DFT results

amorphous In-Zn-O with In:Zn = 1:5, O atom (bonded to 3 Zn; to 4 Zn without the defect; 1.71 Å from the defect) at an O vacancy holding two H (charge +2; as one H on metal and a hydroxyl; the missing O was bonded to 4 Zn; nearest metals Zn at 1.9 Å, Zn at 2.0 Å, Zn at 2.2 Å, Zn at 2.4 Å and Zn at 2.7 Å); HSE06 on r2SCAN geometries (remark: such values missed their lab check; a learned potential made the glass); quadrupole coupling C_Q of ¹⁷O 4.06 MHz